Calculated properties

## YTaAl4 (F-43m)
SCAN results
formation energy: -0.32 eV per atom

## MgZn2O3 (Pmm2)
DFT-r2SCAN results
formation energy: -2.03 eV per atom